Calculated properties

SnSiO4 (I41md) | DD-RSH-CAM with spin-orbit coupling | calculated DD-RSH-CAM minimum direct gap minus fundamental gap: 0.00 eV
SrHfN2 (Pna21) | DD-RSH-CAM with spin-orbit coupling | calculated DD-RSH-CAM minimum direct gap minus fundamental gap: 0.00 eV
LiPtRhO4 (Imma) | DD-RSH-CAM with spin-orbit coupling | calculated DD-RSH-CAM minimum direct gap minus fundamental gap: 0.00 eV
MoTeSe (P-3m1) | DD-RSH-CAM with spin-orbit coupling | calculated DD-RSH-CAM minimum direct gap minus fundamental gap: 0.57 eV